[B2GP-PLYP-D3(BJ)//ωB97X-D3(BJ)] gas-phase dissociation SnHEt3 → SnHEt2 + C2H5 (remark: not checked against measurements): bond dissociation energy at 0 K = 2.72 eV
[r²SCAN-D4//ωB97X-D3(BJ)] the gas-phase dissociation InMe(iBu) → InMe + iBu (remark: not checked against measurements): bond dissociation energy at 0 K = 0.92 eV
[B2GP-PLYP-D3(BJ)//ωB97X-D3(BJ)] the gas-phase dissociation ZnCl2(NH3) → ZnCl(NH3) + Cl (remark: not checked against measurements): bond dissociation energy at 0 K = 4.60 eV
[PBE0-D3(BJ)//ωB97X-D3(BJ)] gas-phase dissociation GaH(OMe) → Ga(OMe) + H (remark: not checked against measurements): bond dissociation energy at 0 K = 1.04 eV
[PBE0-D3(BJ)//ωB97X-D3(BJ)] removal of one fluorine atom from an isolated SFCl molecule to leave SCl (remark: not checked against measurements): bond dissociation energy at 0 K = 3.43 eV
[PBE0-D3(BJ)//ωB97X-D3(BJ)] removal of one oxygen atom from an isolated H2NO molecule to leave NH2 (remark: not checked against measurements): bond dissociation energy at 0 K = 3.96 eV
[B2GP-PLYP-D3(BJ)//ωB97X-D3(BJ)] removal of one hydrogen atom from an isolated CH2ClCH2Cl molecule to leave CH2ClCHCl, parent molecule: 1,2-dichloroethane (remark: not checked against measurements): bond dissociation energy at 0 K = 4.04 eV
[PBE0-D3(BJ)//ωB97X-D3(BJ)] removal of one iodine atom from an isolated SiFCl2I molecule to leave SiFCl2 (remark: not checked against measurements): bond dissociation energy at 0 K = 3.16 eV
[B2GP-PLYP-D3(BJ)//ωB97X-D3(BJ)] ZnH(NiPr2) → ZnH + NiPr2 (gas phase) (remark: not checked against measurements): bond dissociation energy at 0 K = 3.16 eV
[r²SCAN-D4//ωB97X-D3(BJ)] the gas-phase dissociation BiI3 → BiI2 + I (remark: not checked against measurements): bond dissociation energy at 0 K = 1.93 eV
[PBE0-D3(BJ)//ωB97X-D3(BJ)] gas-phase dissociation RuCpH(CO) → RuH(CO) + Cp (remark: not checked against measurements): bond dissociation energy at 0 K = 3.65 eV
[B2GP-PLYP-D3(BJ)//ωB97X-D3(BJ)] gas-phase dissociation AlMe2(NSi2H6) → AlMe2 + NSi2H6 (remark: not checked against measurements): bond dissociation energy at 0 K = 5.03 eV